| Crystal | Symmetry | System | Method | Remark | Nb-C bond length (most elongated bond of this type) under a tensile strain of 10% [angstrom] | Nb-C bond length (most elongated bond of this type) under a tensile strain of 12.5% [angstrom] | Nb-C bond length (most elongated bond of this type) under a tensile strain of 15% [angstrom] | Nb-C bond length (most elongated bond of this type) under a tensile strain of 17.5% [angstrom] | Nb-C bond length (most elongated bond of this type) under a tensile strain of 20% [angstrom] | Nb-C bond length (most elongated bond of this type) under a tensile strain of 22.5% [angstrom] |
|---|---|---|---|---|---|---|---|---|---|---|
| NbC (niobium carbide) | Fm-3m, #225 | in tension along [110], other stresses relaxed | r2SCAN | past the first instability in r2SCAN | 2.326 | 2.350 | 2.373 | 2.396 | 2.418 | 2.442 |